Simulation summary

Formula & Symmetry & Case & Functional & Result \\
\hline
intermetallic Fe$_{14}$CoCd & No. 65 & - & PBEsol & mass per unit volume 8.644 g/cc; avg. NN distance r$_{NN}$ 2.420 Å; a 5.687 Å; b-axis lattice constant 8.055 Å; cell parameter along the c axis 7.995 Å; avg. NN distance at the Cd site (14 neighbors) 2.650 Å \\
rhodium cobalt germanide (Rh$_2$CoGe) & No. 139 & - & PBEsol & mass per unit volume 10.91 g/cc; avg. NN distance r$_{NN}$ 2.582 Å; a 3.884 Å; cell parameter along the c axis 6.806 Å; avg. NN distance at the Ge site (12 neighbors) 2.637 Å \\
intermetallic TiAgCu$_2$ & No. 25 & - & r²SCAN & mass per unit volume 8.222 g/cc; avg. NN distance r$_{NN}$ 2.595 Å; a 2.754 Å; b-axis lattice constant 8.868 Å; cell parameter along the c axis 4.679 Å; avg. NN distance at the Ti site (12 neighbors) 2.769 Å \\
gold indium oxide (Au$_6$InO$_8$) & No. 225 & - & r²SCAN & mass per unit volume 9.547 g/cc; a 9.970 Å \\
vanadium nitride (V$_4$N) & No. 221 & -1% (110) biaxial strain & r²SCAN & mass per unit volume 6.041 g/cc; avg. NN distance r$_{NN}$ 2.108 Å; smallest first-neighbour distance of vanadium 1.935 Å; longest V bond length in the first coordination shell 2.827 Å; out-of-plane strain ε$_⊥$ for the (110) orientation 2.274 % \\
cobalt platinum oxide (CoPtO$_3$) & No. 65 & - & r²SCAN & mass per unit volume 9.421 g/cc; avg. NN distance r$_{NN}$ 1.936 Å; a 6.863 Å; b-axis lattice constant 9.797 Å; cell parameter along the c axis 3.167 Å; avg. NN distance at the Co site (4 neighbors) 1.967 Å \\
intermetallic Rh$_2$CuNiAl$_2$ & No. 65 & - & r²SCAN & mass per unit volume 6.882 g/cc; avg. NN distance r$_{NN}$ 2.455 Å; a 7.821 Å; b-axis lattice constant 8.597 Å; cell parameter along the c axis 5.484 Å \\
CoPb2 & C2/m & - & PBEsol & mass per unit volume 12.22 g/cc; avg. NN distance r$_{NN}$ 2.642 Å; a 10.05 Å; b-axis lattice constant 3.938 Å; cell parameter along the c axis 7.744 Å; interaxial angle β in the conventional cell 122.9 ° \\